Calculated properties

gas-phase abstraction pathway from CuCl + GeH3 to Cu + GeH3Cl by PW6B95-D3(BJ)//ωB97X-D3(BJ) (remark: the same calculation in ωB97M-V missed its lab check on activation energies) → activation enthalpy at 298 K (from separated reactants, doublet path) -49.1 kJ/mol
protolytic cleavage of a ligand from Ga(CH3)3 by (CH3)3CNH2 yielding Ga((CH3)3CNH)(CH3)2 and CH4 in the gas phase by r2SCAN-D4//ωB97X-D3(BJ) (remark: the same calculation in ωB97M-V missed its lab check on activation energies) → activation enthalpy at 298 K (from separated reactants, singlet path) 41.7 kJ/mol
formation of Nb(N(CH3)2)(CH3)3Cl and SiH3Cl from Nb(CH3)3Cl2 and SiH3N(CH3)2 by gas-phase ligand exchange by PW6B95-D3(BJ)//ωB97X-D3(BJ) (remark: not checked against measurements) → activation enthalpy at 298 K (from separated reactants, singlet path) 53.7 kJ/mol
gas-phase reaction Hf(CH3)2Cp2 + cyclo[OSiH2OSiH2OSiH2OSiH2] → Hf(OSiH2OSiH2OSiH2OSiH2(cyclo[CHCHCHCHCH]))(CH3)2Cp, second reactant: a molecular model of a siloxane ring of four Si; surface modeled: silica by r2SCAN-D4//ωB97X-D3(BJ) (remark: not checked against measurements; another of the model's groups binds in the highest saddle, which may lie too low) → activation enthalpy at 298 K (from separated reactants, singlet path) 148.1 kJ/mol
BCl2CH3 + HCl → BCl3 + CH4 (gas-phase protonolysis) by CCSD(T)//ωB97X-D3(BJ) (remark: the same calculation in ωB97M-V missed its lab check on activation energies) → activation enthalpy at 298 K (from separated reactants, singlet path) 135.4 kJ/mol
gas-phase ligand exchange MoH2Cp2 + Al(N(CH3)2)3 → MoH(N(CH3)2)Cp2 + AlH(N(CH3)2)2 by ωB97M-V//ωB97X-D3(BJ) (remark: not checked against measurements; the saddle lies below the separated products) → activation enthalpy at 298 K (from separated reactants, singlet path) 100.2 kJ/mol
the gas-phase protolysis Si(OCH3)4 + N2H4 → Si(NHNH2)(OCH3)3 + CH3OH by ωB97M-V//ωB97X-D3(BJ) (remark: this method missed its lab check on activation energies) → activation enthalpy at 298 K (from separated reactants, singlet path) 103.7 kJ/mol
gas-phase protolysis MnCp2 + HCOOH → Mn(HCOO)Cp + CpH by PW6B95-D3(BJ)//ωB97X-D3(BJ) (remark: the same calculation in ωB97M-V missed its lab check on activation energies; a ground state's spin is unsure) → activation enthalpy at 298 K (from separated reactants, sextet path) -1.0 kJ/mol
the gas-phase protolysis Si(CH3)(N(CH3)2)(NH2)2 + NH3 → Si(N(CH3)2)(NH2)3 + CH4 by PW6B95-D3(BJ)//ωB97X-D3(BJ) (remark: the same calculation in ωB97M-V missed its lab check on activation energies) → activation enthalpy at 298 K (from separated reactants, singlet path) 179.7 kJ/mol
gas-phase abstraction Rh(MeCp)(chd) + Cl → Rh(cyclo[C(CH2)CHCHCHCH])(chd) + HCl, chd: 1,3-cyclohexadiene by PBE0-D3(BJ)//ωB97X-D3(BJ) (remark: the same calculation in ωB97M-V missed its lab check on activation energies; the saddle lies below the separated products; a lower saddle may exist) → activation enthalpy at 298 K (from separated reactants, doublet path) -82.0 kJ/mol